Task: estimate the r2SCAN result for Ti2Te (space group Cmcm).
Answer: volume 18 Å³ per atom